Simulation summary

When Cs2PbBr2ClI [I4mm] is calculated with PET-OMAD-S (machine-learned potential), the highest zone-center phonon frequency of the computed cell is 177.4 1/cm.
We ran PET-MAD-S 1.6 (machine-learned potential) on tetragonal ZrPd2Zn3 [P4mm, tetragonal] and found that its highest zone-center phonon frequency of the computed cell is 215.4 1/cm.
When monoclinic Fe6Co3Si2Ge [C2/m, monoclinic] is calculated with PET-OMat-S (machine-learned potential), the highest zone-center phonon frequency of the computed cell is 341.0 1/cm and the excess enthalpy over a mechanical mixture of P4/mmm Fe2CoGe and P4/mmm Fe2CoSi is 3.420 meV atom⁻¹.
When trigonal CuRhS2 [P-3m1, trigonal] is calculated with DFT-HSE06, the highest zone-center phonon frequency of the computed cell is 348.0 1/cm.
When trigonal CsKPbF6 [P3m1, trigonal] is calculated with vdW-DF-C09, the highest zone-center phonon frequency of the computed cell is 487.8 1/cm.
When MgCd5Te6 [Pm] is calculated with DFT-HSE06, the highest zone-center phonon frequency of the computed cell is 249.3 1/cm and the excess enthalpy over a mechanical mixture of R3m MgTe and R3m CdTe is 0.952 meV atom⁻¹.
When monoclinic GeS2 (germanium disulfide) [P21/c, monoclinic] is calculated with rVV10, the highest zone-center phonon frequency of the computed cell is 398.3 1/cm.
We ran DFT-PBEsol on monoclinic AcCuF6 [C2/m, monoclinic] (P = 5 GPa) and found that its highest zone-center phonon frequency of the computed cell is 583.2 1/cm and its largest atomic spin magnetic moment is 1.103 Bohr magnetons.